At the rev-vdW-DF2 level, MoI$_{4}$* → MoI$_{3}$* + I* on Mo(110) precovered with 10.7 H/nm² (1.12 nm² surface supercell) (remark: the barrier may be too high, as the path starts above the reactants' lowest state) shows a transition-state Mo–I bond length for the bond being broken of 3.44 Å, a rigid-slab imaginary frequency at the first-order saddle point, given as a positive number of 45 cm⁻¹, a transition-state net Bader charge of the adsorbate of -0.85 e and a ΔZPE‡ (forward) of 0.00 eV.
At the GGA-PBEsol level, the isolated Zn adatom on Au(111) at an A step (square microfacet) (remark: the same calculation in r2SCAN+rVV10 missed its lab check on barriers) shows an activation energy for adatom hopping on the upper terrace of 0.119 eV, a hop barrier for an adatom attached at the step's foot, moving along the step of 0.548 eV, a hopping barrier for interlayer transport down the step, measured from the upper-edge site of 0.190 eV, a Schwoebel barrier for hopping over the step edge (descent saddle less terrace saddle) of -0.038 eV, an E$_{a}$ for step descent by exchange (initial state at the upper step edge) of 0.126 eV and a Schwoebel barrier for exchange at the step edge (descent saddle less terrace saddle) of -0.103 eV.